First-principles data

1. Co₈W₃Ti (P3m1, #156): PET-OMat-S (machine-learned potential) frequency of the lowest Γ-point optical mode (negative values denote imaginary frequencies) -35.41 1/cm
2. KGeP (R3m): PET-OMat-S (machine-learned potential) frequency of the lowest Γ-point optical mode (negative values denote imaginary frequencies) 90.15 1/cm
3. CoCaGe (P4/nmm, #129): HSE06 frequency of the lowest Γ-point optical mode (negative values denote imaginary frequencies) 143.8 1/cm
4. C₂₂H₁₈Cl₂N₂Pd (P1̄, #2), under 2 GPa: r2SCAN+D3(BJ) frequency of the lowest Γ-point optical mode (negative values denote imaginary frequencies) 63.31 1/cm
5. epsilon-iron monosilicide: r2SCAN frequency of the lowest Γ-point optical mode (negative values denote imaginary frequencies) 231.9 1/cm
6. Ag₅Mg₄Sr (P4/mmm, #123): r2SCAN frequency of the lowest Γ-point optical mode (negative values denote imaginary frequencies) 44.13 1/cm
7. InY₄Te₂S (I4/mmm, #139): PET-OMat-S (machine-learned potential) frequency of the lowest Γ-point optical mode (negative values denote imaginary frequencies) 46.68 1/cm
8. Ni₂RuMgC (P4/mmm, #123): MACE-MPA-0 (machine-learned potential) frequency of the lowest Γ-point optical mode (negative values denote imaginary frequencies) 79.49 1/cm
9. ReCu₄Te₃Se (Cm, #8): MACE-MPA-0 (machine-learned potential) frequency of the lowest Γ-point optical mode (negative values denote imaginary frequencies) 43.90 1/cm
10. TiAg₂SSe₂ (Cmc2₁, #36): PET-OMAD-S (machine-learned potential) frequency of the lowest Γ-point optical mode (negative values denote imaginary frequencies) 31.28 1/cm
11. Ag₃P (trisilver phosphide) (Pm3̄m, #221): PBEsol frequency of the lowest Γ-point optical mode (negative values denote imaginary frequencies) -68.93 1/cm, ne − no 0.000
12. BaAsO₃ (Fm3̄m, #225): MACE-MPA-0 (machine-learned potential) frequency of the lowest Γ-point optical mode (negative values denote imaginary frequencies) -213.6 1/cm
13. InSbS4 (P-1): SevenNet-l3i5 (machine-learned potential) frequency of the lowest Γ-point optical mode (negative values denote imaginary frequencies) 28.24 1/cm
14. Ga₃Ru₂Mg₂ (C2/m, #12): PET-OMat-S (machine-learned potential) frequency of the lowest Γ-point optical mode (negative values denote imaginary frequencies) 66.68 1/cm
15. AgLaN (P4/nmm, #129): MACE-MPA-0 (machine-learned potential) (remark: doubtful: it relaxed to a cell whose proportions differ from the given one's by over 8%) frequency of the lowest Γ-point optical mode (negative values denote imaginary frequencies) 23.76 1/cm
16. LiAsO₂ (lithium metaarsenite) (P2₁/m, #11): rev-vdW-DF2 frequency of the lowest Γ-point optical mode (negative values denote imaginary frequencies) 32.88 1/cm
17. W₃Ti₃C₄ (P3m1, #156): MACE-MPA-0 (machine-learned potential) frequency of the lowest Γ-point optical mode (negative values denote imaginary frequencies) -73.59 1/cm
18. Co₆Rh (C2/m, #12): PET-OMat-S (machine-learned potential) frequency of the lowest Γ-point optical mode (negative values denote imaginary frequencies) 114.1 1/cm
19. Ge₂STe (R3m, #160), under biaxial strain of -0.75% in the (0001) plane: MACE-MPA-0 (machine-learned potential) (remark: doubtful: it relaxed to a cell whose proportions differ from the given one's by over 8%) frequency of the lowest Γ-point optical mode (negative values denote imaginary frequencies) 62.59 1/cm
20. CsScS2 (R-3m): MACE-MPA-0 (machine-learned potential) frequency of the lowest Γ-point optical mode (negative values denote imaginary frequencies) 72.17 1/cm
21. NbTiSrNaO₆ (F4̄3m, #216): MACE-MPA-0 (machine-learned potential) frequency of the lowest Γ-point optical mode (negative values denote imaginary frequencies) -149.9 1/cm
22. Au₃Mg₄Sb (I4/mmm, #139): PBEsol frequency of the lowest Γ-point optical mode (negative values denote imaginary frequencies) 27.82 1/cm
23. LaGdNi4Ga2 (P-6m2): PBEsol frequency of the lowest Γ-point optical mode (negative values denote imaginary frequencies) 60.12 1/cm
24. Sn₂PdSr (Cmcm, #63): PET-OMat-S (machine-learned potential) frequency of the lowest Γ-point optical mode (negative values denote imaginary frequencies) 30.44 1/cm
25. Ta2CoCu (I4/mmm): EAM (force field) frequency of the lowest Γ-point optical mode (negative values denote imaginary frequencies) 93.21 1/cm
26. PtKH₃ (P6₃/mmc, #194): HISS frequency of the lowest Γ-point optical mode (negative values denote imaginary frequencies) -937.7 1/cm
27. SnMgNa₂Cl₆ (R3, #146): PET-OMat-S (machine-learned potential) frequency of the lowest Γ-point optical mode (negative values denote imaginary frequencies) 70.07 1/cm
28. Ca₃Al₃Ge₂NbO₁₄ (P321, #150): MACE-MPA-0 (machine-learned potential) frequency of the lowest Γ-point optical mode (negative values denote imaginary frequencies) 48.43 1/cm
29. ReUB₃ (P6₃/mmc, #194), under biaxial strain of +2.4% in the (0001) plane: PBEsol frequency of the lowest Γ-point optical mode (negative values denote imaginary frequencies) 123.0 1/cm
30. CH₃SiNO (Pnma, #62), under 6 GPa: r2SCAN+D3(BJ) frequency of the lowest Γ-point optical mode (negative values denote imaginary frequencies) 92.26 1/cm
31. WMg₂O₅ (Cmcm, #63): PET-OMat-S (machine-learned potential) frequency of the lowest Γ-point optical mode (negative values denote imaginary frequencies) 65.30 1/cm
32. La₂S₂Se (R3̄m, #166): rev-vdW-DF2 frequency of the lowest Γ-point optical mode (negative values denote imaginary frequencies) 52.23 1/cm